Crystal  Symmetry  Case  Method  Remark  a_iso(⁹¹Zr) [MHz]
monoclinic ZrO2  P21/c  Ge on Zr's site next to Ta on Zr's site, charge 0, spin 1/2, about C1 symmetry, nucleus: Zr with 7 O at 2.05 to 2.28 Å, 3.65 Å from the atom with the most spin  HSE06 hybrid DFT  hardly checked against measurements for such a metal; this charge is never the stable one; the isotropic part is numerically unsure by about 3 MHz; the isotropic part lacks core polarization  -6.71